DFT results

When AuAg4(110) in I4/m (thickness t = 13.6 Å) is calculated with HSE, the calculated band gap is 0.0 eV.
We ran r2SCAN+rVV10 on μ-Nb7Fe6(10-11) (thickness t = 8.4 Å) and found that its calculated band gap is 0.0 eV.
When Ba2La6Te5S3 in Imm2 is calculated with GGA-PBEsol, the calculated band gap is 0.0 eV.
When KAg2SbSe4 in I-42m is calculated with HSE, the calculated band gap is 1.1 eV.
When Ta2Ni4AlGe5 in I4/mmm is calculated with DFT-LDA, the calculated band gap is 0.0 eV.
We ran DFT-LDA on Pd7Pb8 in P2/m and found that its calculated band gap is 0.0 eV.
When Ta4Pd(010) in Fmmm (thickness t = 6.7 Å) is calculated with GGA-PBEsol, the calculated band gap is 0.0 eV.
We ran r²SCAN on Sr2Au2Bi(110) in Cmmm (thickness t = 9.0 Å) and found that its calculated band gap is 0.0 eV.